First-principles data

Within DFT (r2SCAN), Pd2PtGe in Fmmm is found to have a plasma frequency of 2.31 eV, a square root of the mean-square Fermi velocity of 4.62 ×10⁵ m/s, a bulk resistivity × electron mean free path of 46.1 ×10⁻¹⁶ Ω m², a lowest Drude plasma frequency of 2.14 eV, a highest plasma frequency ωp in any direction of 2.49 eV and a resistivity–mean free path product along the best axis of 38.9 ×10⁻¹⁶ Ω m².